Crystal & Space group & System & Theory & Remark & Magnetic moment [μB/atom] \\
\hline
AgFe$_4$MnSe$_8$ & F$\bar{4}$3m & - & hybrid DFT (HSE06) & not the ground state & 1.14 \\
Pd$_2$Fe$_3$Co$_2$ & Imm2 & - & hybrid DFT (HSE06) & - & 1.99 \\
SrMoFeP$_2$ & I$\bar{4}$m2 & spin-parallel state & hybrid DFT (HSE06) & - & 0.55 \\
Mn$_2$NiO$_8$ & P$\bar{3}$ & spin spiral, turn angle 120° & LDA+U & - & 0.00 \\
Co$_8$RhIr & P3m1 & - & DFT-PBEsol & - & 1.36 \\
Nb2Co7 & C2/m & -1.6% biaxial strain in the (100) plane & DFT-PBEsol & - & 0.55 \\
MgCoAgIn & P$\bar{4}$2m & - & DFT (r2SCAN) & - & 0.37 \\
CrO & P42/mmc & -0.8% biaxial strain in the (001) plane & TASK & - & 0.00 \\
TaCr$_2$AlC$_2$ & P6$_3$/mmc & - & PBEsol+SOC & - & 0.46 \\
URuAl$_5$ & P4/mmm & - & GAM & not the ground state & 0.37 \\
Co$_6$CuAg & Pmm2 & at 10 GPa & DFT (r2SCAN) & - & 1.39 \\
NbNi$_4$ & R$\bar{3}$m & - & DFT (r2SCAN) & - & 0.52 \\
CuHf & Pm$\bar{3}$m & - & DFT-PBEsol & doubtful & 0.00 \\
W$_2$Ir$_3$Co$_3$ & P$\bar{6}$m2 & +1.5% biaxial strain parallel to (11$\bar{2}$0) & DFT (r2SCAN) & - & 0.44 \\
Eu2MgZnAl6 & C222 & - & optB86b-vdW+U & - & 1.41 \\
MoCo$_5$Si$_4$ & P4/mmm & - & DFT-PBEsol & - & 0.23 \\
CuFe$_3$PtNi & Pm & - & DFT-PBEsol & - & 1.46 \\
Rb$_2$MnI$_4$ & I4/mmm & - & hybrid DFT (HSE06) & not the ground state & 0.71 \\
MnCu4ZnInGa & P4/mmm & - & DFT (LDA) & - & 0.39 \\
Ba$_3$Tb$_2$O$_5$Cl$_2$ & I4/mmm & -1.2% biaxial strain parallel to (110) & DFT-PBEsol & - & 1.00 \\
SrCaIrGaO$_6$ & Cm & - & rMS-RPBEl & - & 0.20 \\
MnFe5Ni2 & I4/mmm & - & WC & - & 2.13 \\
Li$_2$Cu$_2$CrTe$_4$ & C2/m & - & hybrid DFT (HSE06) & - & 0.31 \\
MnReB$_8$ & P2/m & - & WC & - & 0.06 \\